At the HISS+SOC level, Ca1 N1 O2 Ta1 in P4mm (remark: without LO-TO splitting) shows a highest optical phonon frequency at Γ of 848 cm-1. According to BEEF-vdW, Co2 Hf3 Pd2 Si5 in Pmm2 has a formation energy of -0.49 eV per atom.